YNiAl3 (Pnma, orthorhombic), r²SCAN geometry, b < a < c setting / HSE / mean Fermi velocity: 6.16 ×10⁵ m/s
uncovered Cu(111) compared with hydroxyl-covered monoclinic ZrO2(-111), bridging OH density 4.5 nm⁻², initial uptake of HfCl4 with no inhibitor, precursor pressure at the surface 10 Pa / transition-state theory on rev-vdW-DF2//r²SCAN+rVV10 (no better than guessing on published processes) (remark: this method missed its lab check on sticking probabilities; first steps on ideal surfaces, not a film's selectivity; the limits are for a further step that takes 1 s or no time; this approach missed its lab check on selectivity; uptake on ZrO2 may be too high) / lower limit of log10 of the uptake rate on Cu(111) over that on ZrO2 (150 °C): -8.8 / lower limit of log10 of the uptake rate on Cu(111) over that on ZrO2 (250 °C): -10.2 / lower limit of log10 of the uptake rate on Cu(111) over that on ZrO2 (350 °C): -11.1 / upper limit of log10 of the uptake rate on Cu(111) over that on ZrO2 (150 °C): 0.0 / upper limit of log10 of the uptake rate on Cu(111) over that on ZrO2 (250 °C): 0.0 / upper limit of log10 of the uptake rate on Cu(111) over that on ZrO2 (350 °C): -0.1
adsorbed H atom on Al3Sc(111) with mixed Al–Sc termination, H adlayer at 10.3 at./nm² (9 at./cell), energetically preferred site of the most weakly held atom, rest of the layer still on the surface / rev-vdW-DF2 / height of H above the clean surface's top atoms: 0.85 Å / distance from H to the nearest Al: 1.93 Å / distance from H to the nearest Sc: 2.09 Å / distance from H to the nearest other H of the layer: 2.64 Å / Bader charge of H: -0.82 e
monoclinic ZrO2, vacant O site complexed with Al on the Zr site, charge -1, on the O site with 4 Zr at 2.15 to 2.27 Å, atom: Al with 5 O at 1.85 to 2.01 Å, part of the defect / HSE06 ΔSCF on r²SCAN geometries (remark: such values missed their lab check, which had only other elements) / core-level Al 2p binding-energy shift (relative to Al on Zr's site at charge -1): -0.25 eV
gaseous CH2CCCCH2 / PBE0-D3(BJ) / dipole moment: 0.00 D / HOMO energy: -6.99 eV / theoretical HOMO-LUMO gap: 5.58 eV / zero-point energy: 170.2 kJ/mol / standard entropy at 298 K: 290 J/(mol K)
a Si dangling bond (backed by three Si) near the interface of HfO2/SiO2 on Si(001), 0.6 Å into the Si from interface 1, the upper (001) face of Si against SiO2 / HSE (remark: one site in one model; this method failed its lab check) / vertical level above valence band of Si (charge 0 to -1): 1.11 eV / relaxation energy after the vertical transition (charge 0 to -1): 0.29 eV / vertical level above valence band of Si (charge -1 to 0): 0.40 eV / relaxation energy after the vertical transition (charge -1 to 0): 0.41 eV / mass-weighted displacement ΔQ between the charge states (0/-1): 2.9 amu^½ Å
vapor-phase HCl addition to WO2Cl2 producing WO(OH)Cl3 / r²SCAN-D4//ωB97X-D3(BJ) (remark: not checked against measurements; part of the path wasn't followed, so the barrier may be higher) / activation enthalpy at 298 K (from separated reactants, singlet path): 21.6 kJ/mol
4H-SiC, vacant C site complexed with O on the C site, 4H polytype, charge -1, spin 1/2, on the hexagonal site of C and the quasi-cubic site of C, about Cs symmetry, nucleus: Si with 2 C at 2.19 to 2.20 Å and 3 Si at 2.30 to 2.42 Å, with the most spin / HSE (remark: the isotropic part lacks core polarization) / isotropic ²⁹Si hyperfine coupling a: -767 MHz / axial ²⁹Si hyperfine coupling b (A∥ = a + 2b): -7.55 MHz
Ni2Al3 (P-3m1), randomly placed Ni atoms on Al sites, 12.0 per 100 lattice sites, or 20% of the Al sites, atoms at rest, averaged over directions / r²SCAN + Kubo-Greenwood on PBEsol geometries (remark: not checked against measurements) / residual resistivity: 70.3 μΩ cm / residual resistivity per defect concentration: 5.9 μΩ cm per % of sites
CHC(O)CHC(C)O adsorbate on Rh(211) / optB88-vdW//rev-vdW-DF2 (remark: the same calculation in rev-vdW-DF2 missed its lab check) / formation energy (against CH4(g), H2O(g) and H2(g)): 5.85 eV
Mo(100) with one Mo atom 4.6 Å below the surface replaced by Pt / RPBE on rescaled rev-vdW-DF2 geometries (remark: the same calculation in rev-vdW-DF2 missed its lab check on pure metals) / substitution energy (Pt taken from solid Pt, Mo returned to solid Mo): 0.19 eV
hcp-Ru asymmetric 22° (10 -9 -1 7)/(5 -11 6 7) grain boundary with O impurities, lowest configuration found in the search, areal density 6.75 solute atoms/nm² / RPBE (remark: not checked against measurements) / segregation energy from its most stable site in bulk Ru (negative if bound) (mean per solute atom): -2.40 eV
the gas-phase dissociative ionization e⁻ + WOCl4 → WOCl3 + Cl⁺ + 2 e⁻ / ωB97M-V//ωB97X-D3(BJ) (remark: not checked against measurements) / thermochemical threshold energy at 0 K: 15.74 eV
unimolecular decomposition of CHFBr(g) to CHBr(g) and F(g) / CCSD(T)//ωB97X-D3(BJ) (remark: not checked against measurements; a ground state's spin is unsure; spin-contaminated) / bond dissociation energy at 0 K: 4.77 eV
YPdGe (Imm2, orthorhombic), r2SCAN-relaxed structure, a < c < b / r²SCAN / ballistic conductance per area (across the (111) plane): 0.376 ×10¹⁵ S/m²
antipolar orthorhombic (Pbca) ZrO2 with Ge on 6.25% of the cation sites, clamped to the polar phase's (001) plane at -1% biaxial strain, in its own lowest orientation, one quasi-random Zr30Ge2O64 cell / GGA-PBEsol (remark: not checked against measurements) / energy relative to the polar Pca21 film: 6.3 meV per formula unit
rutile SnO2 (P4_2/mnm, tetragonal), O self-interstitial, charge +1, spin 1/2, about C1 symmetry, nucleus: O with 1 O at 1.31 Å and 2 Sn at 2.09 to 2.34 Å, part of the defect and with the most spin, mean of 2 alike / HSE (remark: the sign means little, as η is near 1) / quadrupole coupling eQVzz/h of ¹⁷O: -13.5 MHz / field-gradient asymmetry η: 0.91
a regular Si-Si bond near the interface of SiO2 on Si(110) (model 2), 1.9 Å into the Si from interface 2, at a site bonded to 1 O + 3 Si / HISS (remark: one site in one model; shallow levels aren't counted) / stable charge across the gap of Si: 0.00 e
scission of surface-bound CH2OH into surface-bound CH2 and OH on the Hf/N termination of HfN(100) / optB88-vdW//rev-vdW-DF2 (remark: the same calculation in rev-vdW-DF2 missed its lab check; the program warned about an electronic state) / activation barrier from the adsorbed reactant: 0.42 eV
SiO2(101) (α-cristobalite, single SiOH: 4.9 nm⁻²), adsorbed product of the step Al-O-H* + HfCl4 → Al-O-HfCl3* + HCl (earlier: AlMe3 monomer binds at O-H and loses Me as CH4, then H2O replaces the grafted group's Me with OH, releasing CH4 (twice)), surface coverage 0.61 nm⁻² / r²SCAN on r²SCAN+rVV10 geometries (remark: the product may have lower forms) / shift of the vacuum level by the adsorbate (relative to the adsorbate-free surface): 0.36 eV
H2 adsorbed on a free monolayer of MoS2, with one top S in 16 missing, coverage 0.72 per nm², reacted: split into 2 × H (on Mo), 1 H-H bond opened / ωB97M-V//r²SCAN+rVV10 (remark: not checked against measurements; other products may be lower) / reactive adsorption energy from the gas (negative if exothermic): -0.59 eV
aqueous SiH3-Cl + F⁻ reaction (Si–Cl scission), associative pathway, 3 additional explicit waters, etchant concentration 1 mol/L / PBE0-D3(BJ)/SMD//B3LYP-D4 (remark: this method missed its lab check) / Gibbs energy of the reactant complex relative to the separated reactants (25 °C): 31.0 kJ/mol / Gibbs energy of the intermediate relative to the separated reactants (adduct, 25 °C): -23.2 kJ/mol / Gibbs energy of the product complex relative to the separated reactants (25 °C): -31.7 kJ/mol
gas-phase reaction Al(CH3CH(CH3)O)(CH3)2 + SiH3NHSiH3 → Al(N(SiH3)2)(CH3)2 + CH3CH(CH3)OH, second reactant: a molecular model of an imide bridge; surface modeled: silicon nitride / ωB97M-V//ωB97X-D3(BJ) / Eckart tunneling factor at the highest transition state (100 °C): 1 / Eckart tunneling factor at the highest transition state (200 °C): 1 / Eckart tunneling factor at the highest transition state (300 °C): 1 / Eckart tunneling factor at the highest transition state (400 °C): 1
AlH3Cl(a) → AlH3(a) + Cl(a) on NiAl(110)-Al/Ni / rev-vdW-DF2 (remark: this method puts whole depositions too far uphill) / reaction energy (each species adsorbed separately): 0.57 eV